DFT results

At the BLYP level, a neutral Cd-on-Sn antisite (Cd(Sn)) in Cd₃Sn₃WO₁₂ [R3] (38-atom cell, μ_i = μ_i(pure element)) (remark: doubtful: it includes the strain energy of another functional's geometry) shows a defect formation energy of 3.84 eV. According to HSE06+D3(BJ), a neutral S-on-Se antisite (S(Se)) in ordered SnS₁.₆Se₀.₄ [P3̄m1] (45-atom cell, μ_i = μ_i(pure element)) (remark: doubtful: it includes the strain energy of another functional's geometry) has a defect formation energy of -0.30 eV. According to BEEF-vdW, a neutral missing F atom (v(F)) (5-fold site) in Cs₂HgF₅ [P4/mmm] (32-atom cell, μ_i = μ_i(pure element)) (remark: doubtful: it includes the strain energy of another functional's geometry) has a defect formation energy of 0.99 eV. At the PBEsol level, a neutral missing Pt atom (v(Pt)) (next to 8 Pt and 4 Y) in YHfPt₆ [P4/mmm] (32-atom cell, μ_i = μ_i(pure element)) shows a defect formation energy of 1.96 eV. According to PBEsol, a neutral missing Al atom (v(Al)) in La₂Rh₄AlGe₃ [P4̄m2] (40-atom cell, μ_i = μ_i(pure element)) has a defect formation energy of 1.78 eV. At the LDA level, neutral interstitial Ga (Gaᵢ) in YAu₃Ga₂ [P1̄] (24-atom cell, μ_i = μ_i(pure element)) (remark: doubtful: it includes the strain energy of another functional's geometry) shows a defect formation energy of 0.35 eV. At the HSE06 level, a neutral missing Sr atom (v(Sr)) (11-fold site) in Sr₂PdGe₂ [C2/m] (30-atom cell, μ_i = μ_i(pure element)) (remark: doubtful: it includes the strain energy of another functional's geometry) shows a defect formation energy of 3.52 eV. According to r2SCAN, a neutral H interstitial in NbSi [P213] (32-atom cell, Si-rich) has a defect formation energy of -0.28 eV.